Simulation summary

At the MACE-MPA-0 (machine-learned potential) level, Mg3GeO4 (space group #65) (remark: without LO-TO splitting) shows a highest Γ-point phonon frequency of 520 cm^-1.
At the AM05 level, cubic SRO shows a spin polarization near EF of 10.77 %.